With DFT-r2SCAN, we obtain for the Ba-Ni-Zn compound Ba4NiZn3 (space group Pmm2) a formation energy per atom of -0.10 eV atom⁻¹.
Calculations on zinc orthovanadate (space group C2/c) with DFT-r2SCAN yield a formation energy per atom of -2.15 eV atom⁻¹.
With r2SCAN+U, we obtain for KFe3(CO3)4 (space group C2) a formation energy per atom of -1.65 eV atom⁻¹.
With DFT-r2SCAN, we obtain for the Sr-Rh compound Sr2Rh (space group Fm-3m) a formation energy per atom of -0.11 eV atom⁻¹.
Calculations on C6H2ClN3O6 (space group P2_1/c) with r2SCAN+rVV10 yield a formation energy per atom of -0.09 eV atom⁻¹.
Calculations on calcium tin bromide (Ca2SnBr6) (space group R-3m) with r2SCAN+rVV10 yield a formation energy per atom of -1.79 eV atom⁻¹.
Calculations on the Sr-Rh-Sn compound Sr3RhSn3 (space group C2/m) with DFT-r2SCAN yield a formation energy per atom of -0.73 eV atom⁻¹.
Calculations on MoSn2 (space group I4/mcm) with DFT-r2SCAN yield a formation energy per atom of 0.07 eV atom⁻¹.
Calculations on Mg2Pd5Si3 (space group Cmc21) with DFT-r2SCAN yield a formation energy per atom of -0.62 eV atom⁻¹.
Calculations on Cr(PO4)F (space group C2/c) with r2SCAN+U yield a formation energy per atom of -2.35 eV atom⁻¹.
With DFT-r2SCAN, we obtain for Na2PuO3 (space group C2/c) a formation energy per atom of -2.60 eV atom⁻¹.
Calculations on the Ti-W-Mn compound Ti4WMn5 (space group P4/mmm) with DFT-r2SCAN yield a formation energy per atom of -0.09 eV atom⁻¹.